Simulation summary

Within ωB97M-V//ωB97X-D3(BJ), the gas-phase DEA reaction ReOBr + e⁻ → ReO⁻ + Br (remark: not checked against measurements) is found to have a thermochemical reaction threshold ΔE(0 K) of 2.39 eV.